Computed values

| Compound | Space group | Method | Formation enthalpy [eV per atom] |
|---|---|---|---|
| tetragonal Ga2MgLi | I4/mmm | r²SCAN | -0.23 |
| K3AgCl4 | R3m | r²SCAN | -1.80 |
| orthorhombic ordered Hg0.2Zn0.8Te | Imm2 | r2SCAN+rVV10 | -0.45 |
| trigonal In4Rb2O7 | P-31m | r2SCAN+rVV10 | -1.83 |